ZnMoN2 (space group P63/mmc) | HISS | calculated lowest direct band-gap energy E<sub>dir</sub>: 2.698 eV | reciprocal of the direction-averaged inverse hole effective mass: 0.697 m_0
Zn<sub>2</sub>Ca (space group P6<sub>3</sub>/mmc), Mg<sub>Zn</sub> (6-fold site), substitution level 1/24 | DFT-LDA | density of states within about 0.4 eV of the Fermi energy: 0.484 states/eV per atom
AgSbSe (space group Pnma), (010) surface, 8.6 Å film | DFT (r2SCAN) | E<sub>vac</sub> − E<sub>F</sub>: 4.97 eV
AuZn5 (space group P-62m) | rMS-RPBEl | density of states within about 0.4 eV of the Fermi energy: 0.173 states/eV per atom
KCsSe (space group P4/nmm) | GW (G0W0@r2SCAN) | calculated E<sub>gap</sub>: 3.67 eV
Zn<sub>4</sub>RhIrCa<sub>2</sub> (space group Amm2) | DFT-LDA | density of states within about 0.4 eV of the Fermi energy: 0.410 states/eV per atom
Ru3PtGeSi3, (110) film, about 11 Å thick | DFT (PBEsol) | a-axis length: 4.229 Å | b-axis lattice constant: 11.70 Å | mean nearest-neighbor separation: 2.458 Å | thickness between the outermost atoms: 9.134 Å
Au5Sn (space group R32) | r2SCAN+SOC | density of states within about 0.4 eV of the Fermi energy: 0.268 states/eV per atom
VPt3S4Se4, sheet | DFT (PBEsol) (remark: doubtful: the moment doesn't fit the electron count, so bands are partly filled on this k-mesh) | largest atomic spin magnetic moment: 0.942 μ_B
RbHS (space group P2<sub>1</sub>/m), (010) facet, 20.2-Å-thick slab | DFT (PBEsol) | surface energy σ: 0.20 J m-2
CaMg6Gd (space group P-6m2) | PET-OMat-S (machine-learned potential) | V/N: 26.2 Å3/atom
ordered Sc<sub>4.5</sub>Al<sub>1.5</sub>N (space group P-3m1), neutral Va<sub>Sc</sub> (13-fold site), 28-atom supercell, referenced to the pure elements | DFT (PBEsol) | energy of formation: 2.34 eV